Simulation summary

Compound & Symmetry & Method & Density [g/cm³] \\
\hline
monoclinic Ho₉Ti₆TaO₂₈ & Cm & r2SCAN meta-GGA & 7.51 \\